First-principles data

a-Mg0.5Sr0.5O0.61N0.26 on a GaN substrate by r²SCAN (remark: a learned potential made the glass) → ε_inf (insulator) 4.019
Tl2PbOsO6 in R-3 by r²SCAN → Vzz at the Pb nucleus 2.82 ×10²¹ V/m², Vzz at the Os nucleus -1.53 ×10²¹ V/m², ηQ(Os) 0.00
WP3O9 in Cc by r2SCAN+U → per-axis rms displacement of W atoms from equilibrium at 298 K 0.075 Å, per-axis rms displacement of P atoms from equilibrium at 298 K 0.083 Å, per-axis rms displacement of O atoms from equilibrium at 298 K 0.121 Å
NiRh6Ir2 in P-1 by r²SCAN → Vzz at the Ir nucleus -2.76 ×10²¹ V/m², ηQ(Ir) 0.45
Na2MnCr2Se6 in C2/m by r2SCAN + SOC → orbital moment of Mn with magnetisation in the [0.57 0 1] direction 0.029 μB, orbital moment of Cr with magnetisation in the [0.57 0 1] direction 0.002 μB, Cr orbital moment for magnetization along the b axis -0.003 μB
NiPd5Cu4 in P4/mmm by r2SCAN + SOC → magnetic anisotropy energy density -0.043 MJ/m³, anisotropy energy E_ani -0.035 meV per magnetic atom
RbAs in P212121 by r2SCAN+rVV10 → rms displacement of Rb along the a axis at 298 K 0.162 Å, Rb rms displacement from equilibrium along b, ⟨u_b²⟩^(1/2), at 298 K 0.200 Å, root-mean-square displacement of rubidium along the c axis at 298 K 0.168 Å, rms displacement of As along the a axis at 298 K 0.139 Å, As rms displacement from equilibrium along b, ⟨u_b²⟩^(1/2), at 298 K 0.147 Å, root-mean-square displacement of arsenic along the c axis at 298 K 0.136 Å
Fe2ZnAl3 in P4/mmm by r²SCAN (remark: The state that began with all its spins parallel has lost its moments, and lies 73 meV per spin above this order in r2SCAN, which is far less than parallel spins do in the model. So its spins don't follow the model, and none of these values can be relied on) → minimum spin-wave velocity 100 km/s
UOs2Si2 in I4/mmm by r²SCAN → Vzz at the Os nucleus 7.78 ×10²¹ V/m², ηQ(Os) 0.18, unsigned quadrupole coupling constant (QCC) of Os 162 MHz, highest Os NQR frequency 81.4 MHz
Ni5RuRh4 in C2/m by r2SCAN + SOC → orbital moment of Ru with magnetisation in the [0.04 0 1] direction 0.037 μB, orbital moment of Ru with magnetisation in the [1 0 0.30] direction 0.037 μB
Mn0.75Ni0.25TiO3 in R-3, statistically disordered mixed crystal by r2SCAN+U → net spin moment ms 0.00 Bohr magnetons per atom
Ga2S3 in R-3m by HSE06 + SOC → undoped a-axis Seebeck coefficient at 600 K -670 uV/K, undoped a-axis Seebeck coefficient at 900 K -427 uV/K, Sc (undoped, 600 K) 14 uV/K, Sc (undoped, 900 K) -4 uV/K
Sr3Ag in P4/mmm by r²SCAN → bare plasma frequency ωpl 2.77 eV, Fermi-surface rms average of vF 4.84 ×10⁵ m/s, λ × ρ0 33.2 ×10⁻¹⁶ Ω m², smallest principal plasma frequency 1.89 eV, max. plasma freq. 3.12 eV, figure of merit ρλ along the optimal transport axis 27.1 ×10⁻¹⁶ Ω m²
La8Rh2IrPt in P2/m by r²SCAN → Vzz at the Pt nucleus -23.8 ×10²¹ V/m², ηQ(Pt) 0.76
tetragonal BiOF(001)/tetragonal Ba2ZrO4(001) heterostructure by r2SCAN+rVV10 with HSE06 band edges (remark: this method missed its lab check) → conduction-band offset (BiOF minus Ba2ZrO4) -1.44 eV
Rb3K2UO6 in C2/m by r²SCAN → volume per atom 19.5 Å^3/atom
Tl3CrTi2S6 in C2/m by r²SCAN → total DOS at the Fermi energy calculated with SOC 0.41 per eV per atom
MgGa2TeSe3 in P1 by r2SCAN+rVV10 → per-axis rms displacement of Mg atoms from equilibrium at 0 K 0.061 Å, per-axis rms displacement of Ga atoms from equilibrium at 0 K 0.045 Å, per-axis rms displacement of Te atoms from equilibrium at 0 K 0.041 Å, per-axis rms displacement of Se atoms from equilibrium at 0 K 0.045 Å
Ca2Cu3AuAs4 in P-4m2 by r²SCAN → unsigned quadrupole coupling constant (QCC) of Au 37.2 MHz, highest Au NQR frequency 18.6 MHz
RbCuUS3 in Cmcm by r²SCAN → computed band gap of the insulating spin channel 2.30 eV
FeNi6Pd in P4/mmm by r2SCAN + SOC → magnetic anisotropy energy density -0.024 MJ/m³, anisotropy energy E_ani -0.0019 meV per magnetic atom
NiGa2S4 in C2 by r2SCAN shifted to the HSE06 gap → computed offset of the absorption onset above the band gap 0.36 eV, photovoltaic efficiency limit of a 0.5 μm film from direct optical transitions 10.9 %
HfMn3Pt12 in P4/mmm by r2SCAN + SOC → magnetic anisotropy energy density -0.23 MJ/m³, anisotropy energy E_ani -0.12 meV per magnetic atom
Ag2AuZn in P4/mmm, 197Au nuclear gamma resonance (NGR) spectrum by r²SCAN → Au Mössbauer ΔEQ -0.90 mm/s, Vzz at the Au nucleus -8.50 ×10²¹ V/m², ηQ(Au) 0.00